DFT results

Compound; Space group; Functional; Magnetic moment [μB/atom]
La4AsN2Te2; C2/m; r2SCAN+rVV10; 0.0
TiFe2Pd6; Fmmm; r2SCAN; 0.8
Ag2P2O7; C2/c; r2SCAN; 0.0
Ti5TaIn2; I4/mmm; r2SCAN; 0.0
Ga4Cu2Ba3; P-6m2; r2SCAN; 0.0
Co5Nb4As5; I-4; r2SCAN; 0.0
NiMgBaF7; P21/c; r2SCAN+U; 0.1
Ta2Eu3N6; I4/mmm; r2SCAN; 1.7